Simulation summary

SevenNet-0 (machine-learned potential) run on Pt10Zn3Sn3 in Amm2, #38 finished: formation energy = -0.40 eV per atom
PBE+D3(BJ) run on cubic magnesium germanide finished: minimum optical phonon frequency ω_min at the Γ point (imaginary modes negative) = 225.8 cm-1